Calculated properties

With GGA-PBE, we obtain for MoP2 (100) (space group C2/m, no. 12) (3.7 Å slab) an E_vac − EF of 4.63 eV.